## Sr2IBr3 in R-3m
HSE06 results
calculated direct gap Eg^dir: 5.09 eV
calculated E_gap with SO coupling: 4.90 eV
calculated SOC-corrected minimum direct gap: 4.90 eV